optPBE-vdW run on tetragonal Ag3BaIn4 (space group P4/mmm), neutral In vacancy defect, periodic cell with 32 atoms finished: density of states within about 0.4 eV of the Fermi level = 0.458 states/eV per atom
N12-SX run on K4AgCl5 (space group I4), (100) surface, 19.1 Å film finished: calculated smallest direct gap = 4.554 eV
BLYP run on monoclinic Al3Ga2Zn2 (space group C2/m), (100) surface plane, 17.1 Å thick film finished: density of states within about 0.2 eV of the Fermi level = 0.358 states/eV per atom
r²SCAN run on trigonal LaSi2SrZn2 (space group P-3m1) finished: calculated band gap = 0.00 eV
HSE run on monoclinic Ag2Cd4ClS7Tl2 (space group Cm), close dopant pair (remark: doubtful) finished: calculated widest gap near the Fermi level = 0.869 eV
HSE run on hexagonal CoFe5Mn2 (space group P-6m2), (11-20) surface plane, 3.7 Å thick film (remark: doubtful: the cells may differ in a second way, such as a distortion that only some of them made, so their differences needn't come from the stated change) finished: work function = 3.53 eV
PET-OMat-S (machine-learned potential) run on orthorhombic ordered Ga0.5Al0.5Sb (space group Pmn21), (100) surface plane, 13.0 Å thick film finished: surface energy = 0.44 J/m²
r²SCAN run on tetragonal NbTi (space group P4/mmm), (110) surface plane, 9.7 Å thick film finished: mean distance to the nearest neighbour = 2.756 Å, distance between the film's outermost nuclei = 7.392 Å, shortest distance between two atoms = 2.735 Å
rVV10 run on monoclinic Mo3S7SeTi (space group Pm) finished: density of states within about 0.4 eV of the Fermi level = 0.352 states/eV per atom
mBEEF run on tetragonal BaGe3Pt (space group I4mm) finished: density of states within about 0.4 eV of the Fermi level = 0.334 states/eV per atom
r²SCAN+SOC run on TaSnSe2 (space group P-6m2), (11-20) surface, 6.8 Å film finished: surface energy = 0.81 J/m²
GGA-PBEsol run on monoclinic HgMgSSe3Zn2 (space group Pm) finished: bulk modulus = 59 GPa